Calculated properties

## Na4Y2ScInS8 (space group C2/m, #12)
r²SCAN results
V/N: 21.6 Å³ per atom

## ScSiGeTaO8 (space group I-4m2, #119), +2.4% (001) biaxial strain
PET-MAD-S 1.6 (machine-learned potential) results
elastic strain energy: 13.70 meV per atom
average in-plane normal stress (+ tensile, − compressive): 8.090 GPa